Calculated properties

[ωB97M-V//ωB97X-D3(BJ)] gas-phase reaction MoCl5 + Si(OH)(NH2)3 → Mo(OSi(NH2)3)Cl4 + HCl, second reactant: a molecular model of a silanol on nitride; surface modeled: silicon nitride (remark: not checked against measurements): enthalpy of reaction at 298 K = -72.5 kJ mol⁻¹, Gibbs free energy change for the reaction at 100 °C and 1 bar = -64.0 kJ mol⁻¹, Gibbs free energy change for the reaction at 200 °C and 1 bar = -60.5 kJ mol⁻¹, Gibbs free energy change for the reaction at 300 °C and 1 bar = -56.8 kJ mol⁻¹, Gibbs free energy change for the reaction at 400 °C and 1 bar = -53.1 kJ mol⁻¹
[ωB97M-V//r2SCAN+rVV10] Si(100)-(2×1), with one F on each dimer atom, etch step (*Ge)2(*SiF)SiF + F2(g) → (*Ge)2SiF2 + *SiF2 (F2 breaking the Si-Si dimer bond; Ge in place of two of the site's Si neighbours), 1.18 nm² cell (remark: not checked against measurements): reaction energy ΔEr from the isolated reactants to the product = -8.67 eV
[r2SCAN+rVV10] non-crystalline SiO2, one CO2 molecule, saddle-point configuration at one amorphous cell's Si9O9 ring bottleneck, nearest atom 2.19 Å from the center in the gas-free matrix, minimum penetrant–matrix distance C–O 2.53 Å (remark: a learned potential made the glass): net Bader charge on the molecule = -0.04 e, maximum intramolecular bond distance = 1.170 Å, Δr_max of the host atoms = 0.59 Å, glass strain energy = 0.55 eV
[r2SCAN] low-density non-crystalline InGaZnO4 (mass density 5.24 g/cm³), O atom (bonded to 1 In, 1 Ga and 2 Zn; 3.46 Å from the defect) at an O vacancy holding one H (charge -1; as H on metal; the missing O was bonded to 1 In, 1 Ga and 1 Zn; nearest metals Zn at 1.5 Å, Ga at 1.9 Å, In at 2.2 Å, Zn at 2.7 Å and In at 3.1 Å) (remark: not checked against measurements; a learned potential made the glass; metals trap two of the electrons, and in HSE06 such forms are almost never as stable as charge +1; without the cell's charged background, about 0.2 eV higher per unit of positive charge; with the core hole its sign may differ): O 1s binding energy shift without final-state effects, relative to the O average in the defect-free film = 0.05 eV, defect-induced initial-state shift in the O 1s binding energy of the same atom = -0.46 eV
[harmonic transition-state theory on RPBE//rev-vdW-DF2] H2_ads → 2 H_ads on Mo(110) (C6H6 precoverage = 1.1 nm⁻²), 1.75 nm² surface supercell: log10 of the forward rate coefficient in s⁻¹ at 200 °C = 13.0, log10 of the forward rate coefficient in s⁻¹ at 300 °C = 13.1, log10 of the forward rate coefficient in s⁻¹ at 400 °C = 13.1, log10 of the reverse rate coefficient in s⁻¹ per surface site at 300 °C, for unit coverages of the reacting species = 5.1, decadic logarithm of the reactive sticking coefficient at 300 °C in the absence of blocking by the layer = -0.2
[r2SCAN-D4//PBE0-D3(BJ)] gas-phase reaction SiH3Me + HF → SiH3F + CH4: reaction enthalpy at 298 K = -129.5 kJ mol⁻¹
[PBEsol + Boltzmann transport] O-covered fcc Cu(110), 12.9 O atoms nm⁻², random deposition followed by annealing, arithmetic mean, n = 2 samples, simulation cell 108 Å² in area (remark: the same calculation in r2SCAN missed its lab check; some of the deposited atoms didn't stay; a lower electronic state was found but not used): surface diffuseness 1 − p (0 = fully specular) = 0.582, current-direction-averaged slope of film resistivity versus inverse thickness per surface, thick-film limit = 7.63 μΩ cm nm, dρ/d(1/t) per surface in the thick-film limit, J ∥ [1-10] = 7.35 μΩ cm nm, dρ/d(1/t) per surface in the thick-film limit, J ∥ [001] = 7.91 μΩ cm nm
[rev-vdW-DF2] surface step CH2CC* + O* → CHCC* + OH* on the (10-15) face of ruthenium (remark: this method missed its lab check; a much lower path may exist): transition-state energy relative to the separately adsorbed reactants = 1.85 eV
[r2SCAN+rVV10] freestanding (011)-oriented HfO2 thin film 8 cation layers thick, cut from the ferroelectric orthorhombic Pca2_1 phase, polar c axis, 1 × (3 O → 2 N) per 37 Å² cell on each surface (remark: not checked against measurements): (d_1,2 − d_bulk)/d_bulk for cation planes numbered from the +P face = -23.0 %, (d_2,3 − d_bulk)/d_bulk for cation planes numbered from the +P face = 7.0 %, (d_3,4 − d_bulk)/d_bulk for cation planes numbered from the +P face = 9.2 %, (d_4,5 − d_bulk)/d_bulk for cation planes numbered from the +P face = -8.8 %, (d_5,6 − d_bulk)/d_bulk for cation planes numbered from the +P face = 5.9 %, (d_6,7 − d_bulk)/d_bulk for cation planes numbered from the +P face = -4.1 %
[rev-vdW-DF2] 3-atom Ti cluster on single-layer hexagonal BN, lowest-energy isomer identified, without surface reaction (remark: the same calculation in r2SCAN+rVV10 missed its lab check; a cluster changed between flat and heaped in this method): binding energy per atom relative to isolated adatoms (positive = bound) = 1.94 eV, energy required to detach a single atom from the cluster onto the bare surface as an isolated adatom = 3.45 eV, formation energy per atom with respect to bulk metal = 2.52 eV, per-atom atomisation energy of the adsorbed cluster into gas-phase atoms, leaving the clean slab = 2.86 eV
[LAK + defect scattering theory] Al3Pt2 (P-3m1, no. 164), interstitial C atom (remark: not checked against measurements): orientationally averaged specific residual resistivity (dilute limit) = 46.8 μΩ cm per at.%
[r2SCAN] amorphous indium-gallium-zinc oxide with a cation ratio of In:Ga:Zn = 5:1:6 (remark: a learned potential made the glass): mean atomic charge of In from Bader analysis = 1.92 e, mean atomic charge of Ga from Bader analysis = 1.92 e, mean atomic charge of Zn from Bader analysis = 1.30 e, mean atomic charge of O from Bader analysis = -1.29 e
[harmonic transition-state theory on rev-vdW-DF2] dissociation of adsorbed Si2Cl6 into adsorbed SiCl2SiCl3 and an adsorbed Cl atom on Ni-terminated δ-Ni2Si(100) (axes b < a < c) (remark: this method missed its lab check on barriers; the saddle is mainly another motion than the bond's breaking): log10 of the forward rate coefficient in s⁻¹ at 200 °C = 9.5, log10 of the forward rate coefficient in s⁻¹ at 300 °C = 10.0, log10 of the forward rate coefficient in s⁻¹ at 400 °C = 10.3, common logarithm of the reaction probability per molecule striking the surface from the gas at 300 °C = 0.0
[r2SCAN+rVV10//rev-vdW-DF2] SiI2OCH(CH3)2(a) → SiIOCH(CH3)2(a) + I(a) on the Si-terminated (111) face of TiSi2, Strukturbericht C54 (remark: the same calculation in rev-vdW-DF2 missed its lab check): forward barrier Ea,fwd, referenced to the adsorbed reactant = 0.16 eV
[r2SCAN+rVV10] non-crystalline Si2N2O, reaction Si-O + H2O → Si-OH + H-O of one molecule with one Si-O bond, single typical site: bond length 1.64 Å, Si under attack with 1 O and 3 N neighbors, departing O with 2 Si neighbors and a bond angle of 114° (remark: not checked against measurements; a learned potential made the glass; other bonds change too): E(pre-reaction complex) − E(empty glass) − E(free molecule) = -0.14 eV
[RPBE + defect scattering theory] TaAl3 (I4/mmm, no. 139), tetragonal D0_22-ordered, space group I4/mmm (No. 139) (remark: not checked against measurements; only the initial slope, as a whole at.% may add far less; spin-orbit coupling would change it): Δρ0 per at.% excess Al, Ta-vacancy-compensated, dilute limit = 106 μΩ-cm